First-principles data

Crystal & System & Method & Remark & Result \\
\hline
wurtzite ZnO alloyed with Mg at 66.7% of the cation sites & (0001) film at +2% biaxial strain, one quasi-random Mg32Zn16O48 cell & r2SCAN meta-GGA & not checked against measurements & lattice parameter a 3.328 angstrom; lattice parameter c 4.974 angstrom \\
anatase-phase TiO$_2$ in which 2 Ga and 2 Ta replace Ti atoms in a cell of 8 formula units & lowest arrangement found, stress-free, space group C2/m, the ideal anatase cell's axes a ≤ b & DFT (PBEsol) & not checked against measurements & lattice parameter a 3.771 angstrom; cell parameter along the b axis 3.798 angstrom; c 9.839 angstrom; V per formula unit 35.23 Å^3; maximum deviation of the cell angles from 90° 0.1 degrees \\